Calculated properties

| Crystal | System | Functional | Remark | Result |
|---|---|---|---|---|
| monoclinic HfO2 | Co substituting for Hf, μ_tot(q = +2) = 3 μB, μ_tot(q = +1) = 2 μB, q = +1 in a metastable atomic configuration | HISS | the same atoms are lower as another defect; the spin is unsure; a lower electronic state was found; a real capture probably passes through an excited state; the host also self-traps holes; such barriers missed their lab check, and real ones can be far lower | classical hole-capture energy barrier from the crossing of the configuration-coordinate curves, initial charge +1 0.01 eV; Marcus barrier for hole capture in charge state +1 0.01 eV |
| beta-Si3N4 | Sb substituting for Si, total spin moment of 0 μB in the -1 charge state and 1 μB in the -2 charge state | DFT (r2SCAN) | it has rearranged away from the named sites; such barriers missed their lab check, and real ones can be far lower | classical electron capture barrier at charge -1 from the configuration coordinate diagram 0.03 eV; Marcus electron-capture barrier, q = -1 0.03 eV |
| diamond cubic Si | interstitial Ir atom, total spin moment of 1 μB in the 0 charge state and 0 μB in the -1 charge state | DFT (r2SCAN) | the carrier changes its orbital on the way; such barriers missed their lab check, and real ones can be far lower | classical electron capture barrier at charge 0 from the configuration coordinate diagram 0.12 eV; Marcus electron-capture barrier, q = 0 0.09 eV |
| 4H-SiC | interstitial Rh atom, total spin moment of 1 μB in the +2 charge state and 2 μB in the +1 charge state | hybrid DFT (HSE06) | the spin is unsure; the carrier changes its orbital on the way; from an extrapolated curve; such barriers missed their lab check, and real ones can be far lower | classical hole-capture energy barrier from the crossing of the configuration-coordinate curves, initial charge +1 0.23 eV |